First-principles data

lithium yttrium scandium selenide (Li3Y2ScSe6) (C2/m) by r²SCAN -> nearest-neighbour Sc–Se distance 2.73 Å, nearest-neighbour Li–Se distance 2.77 Å, nearest-neighbour Y–Se distance 2.84 Å
gadolinium manganese gallium sulfide (Gd3MnGaS7) (P6_3) by r²SCAN -> nearest-neighbour Ga–S distance 2.25 Å, nearest-neighbour Mn–S distance 2.50 Å, nearest-neighbour Gd–S distance 2.78 Å
yttrium iridium germanide (Y4Ir7Ge6) (Im-3m) by r²SCAN -> nearest-neighbour Ir–Ge distance 2.58 Å, nearest-neighbour Y–Ir distance 2.96 Å
ordered LuSBr0.5Cl0.5 (Pmm2) by r²SCAN+rVV10 -> nearest-neighbour Lu–Cl distance 2.60 Å, nearest-neighbour Lu–S distance 2.65 Å, nearest-neighbour Lu–Br distance 2.74 Å
BaPt4CuSn2 (R-3m) by r²SCAN -> nearest-neighbour Pt–Cu distance 2.55 Å, nearest-neighbour Pt–Sn distance 2.63 Å, nearest-neighbour Ba–Pt distance 3.43 Å
Ti5FeRu4 intermetallic (P4/mmm) by r²SCAN -> nearest-neighbour Ti–Fe distance 2.60 Å, nearest-neighbour Ti–Ru distance 2.64 Å
TiTaPd2 intermetallic (P4/mmm) by r²SCAN -> nearest-neighbour Ti–Pd distance 2.78 Å, d_NN(Ta–Ta) 2.81 Å
Nb2MnGa3 intermetallic (R-3m) by r²SCAN -> nearest-neighbour Mn–Ga distance 2.51 Å, nearest-neighbour Nb–Ga distance 2.94 Å
palladium indium selenide (Pd4InSe8) (F-43m) by r²SCAN -> nearest-neighbour Pd–Se distance 2.50 Å, nearest-neighbour In–Se distance 2.61 Å
BaSc4Al5 intermetallic (P4/mmm) by r²SCAN -> nearest-neighbour Sc–Al distance 2.90 Å, d_NN(Ba–Ba) 3.49 Å
lanthanum iron aluminum oxide (La2FeAlO6) (R-3) by r²SCAN+U -> nearest-neighbour Al–O distance 1.91 Å, nearest-neighbour Fe–O distance 2.01 Å, nearest-neighbour La–O distance 2.44 Å
protactinium uranium oxide (Pa2UO7) (R-3m) by r²SCAN -> nearest-neighbour Pa–O distance 2.09 Å, nearest-neighbour U–O distance 2.31 Å
Ca2AuGe2Si (Fmmm) by r²SCAN -> nearest-neighbour Ge–Si distance 2.37 Å, nearest-neighbour Au–Si distance 2.38 Å, nearest-neighbour Ca–Au distance 3.23 Å, nearest-neighbour Ca–Ge distance 3.23 Å
La5RuAg2 intermetallic (Pbam) by r²SCAN -> nearest-neighbour La–Ru distance 2.63 Å, nearest-neighbour La–Ag distance 3.21 Å
Ba4YRu3O12 (Cm) by r²SCAN -> nearest-neighbour Ru–O distance 1.92 Å, nearest-neighbour Y–O distance 2.20 Å, nearest-neighbour Ba–O distance 2.74 Å
SrYON (Pbcm) by r²SCAN -> nearest-neighbour Y–O distance 2.28 Å, nearest-neighbour Y–N distance 2.29 Å, nearest-neighbour Sr–N distance 2.51 Å
manganese fluoride (MnF4) (P4_2/mnm) by r²SCAN+U+rVV10 -> nearest-neighbour Mn–F distance 1.71 Å
MgNiCuGa intermetallic (F-43m) by r²SCAN -> nearest-neighbour Mg–Cu distance 2.57 Å, nearest-neighbour Mg–Ni distance 2.57 Å, nearest-neighbour Ni–Ga distance 2.57 Å
Pt3Ag intermetallic (Cmmm) by r²SCAN -> d_NN(Ag–Ag) 2.77 Å, d_NN(Pt–Pt) 2.77 Å
Nb4InGeC2 (P-6m2) by r²SCAN -> nearest-neighbour Nb–C distance 2.19 Å, nearest-neighbour Nb–Ge distance 2.71 Å, nearest-neighbour Nb–In distance 3.03 Å
Y13In2 (P-1) by r²SCAN -> nearest-neighbour Y–In distance 3.17 Å, d_NN(Y–Y) 3.32 Å
lithium cadmium arsenide (LiCd4As3) (R-3m) by r²SCAN -> nearest-neighbour Cd–As distance 2.64 Å, nearest-neighbour Li–As distance 3.02 Å
Ba2Pt4Zn5 intermetallic (Fmmm) by r²SCAN -> nearest-neighbour Pt–Zn distance 2.50 Å, nearest-neighbour Ba–Pt distance 3.35 Å
cesium thorium oxide (Cs4ThO4) (C2/m) by r²SCAN+rVV10 -> nearest-neighbour Th–O distance 2.28 Å, nearest-neighbour Cs–O distance 2.74 Å
strontium nickel copper antimonide (Sr3Ni2Cu2Sb4) (P-3m1) by r²SCAN+rVV10 -> nearest-neighbour Ni–Sb distance 2.46 Å, nearest-neighbour Cu–Sb distance 2.53 Å, nearest-neighbour Sr–Sb distance 3.34 Å
nickel aluminum silicide (Ni5Al3Si2) (Cmcm) by r²SCAN -> nearest-neighbour Ni–Si distance 2.35 Å, nearest-neighbour Ni–Al distance 2.38 Å
Na2UGeO6 (P42/m) by r²SCAN -> nearest-neighbour Ge–O distance 1.76 Å, nearest-neighbour U–O distance 1.83 Å, nearest-neighbour Na–O distance 2.13 Å
CaLa2Ga3 intermetallic (P4/mmm) by r²SCAN -> nearest-neighbour Ca–Ga distance 3.14 Å, nearest-neighbour La–Ga distance 3.28 Å
Br8CsH2Re (C2/m) by r²SCAN+rVV10 -> nearest-neighbour H–Br distance 1.47 Å, nearest-neighbour Re–Br distance 2.48 Å, nearest-neighbour Cs–Br distance 3.56 Å
TiFe4Ga3 intermetallic (Pmmm) by r²SCAN -> d_NN(Fe–Fe) 2.61 Å, nearest-neighbour Fe–Ga distance 2.62 Å, d_NN(Ga–Ga) 2.64 Å, nearest-neighbour Ti–Ga distance 2.66 Å
CsPu2F7 (Cmmm) by r²SCAN -> nearest-neighbour Pu–F distance 2.29 Å, nearest-neighbour Cs–F distance 3.22 Å
SrMgAg intermetallic (Pnma) by r²SCAN -> nearest-neighbour Mg–Ag distance 2.88 Å, nearest-neighbour Sr–Ag distance 3.31 Å